DFT results

formula  system  theory  remark  force pulling the Cl back (at 10 fs) [eV/Å]  force pulling the Cl back (at 21.41 fs) [eV/Å]  force pulling the Cl back (at 34.43 fs) [eV/Å]  force pulling the Cl back (at 46.85 fs) [eV/Å]  force pulling the Cl back (at 63.48 fs) [eV/Å]  force pulling the Cl back (at 80.32 fs) [eV/Å]
initially bare cubic TaN(100), then modified (N replaced by 3 Cl: 5.2 per nm²)  recoil ejection of Cl from the surface, outermost surface Cl, 4-fold coordinated to Ta, one run after a 5.059 eV kick straight out along the normal, lateral cell area 0.77 nm², 0 K  r²SCAN molecular dynamics  the fragment may still share charge with the slab where its flight was stopped  1.71  1.83  1.47  1.15  0.72  0.42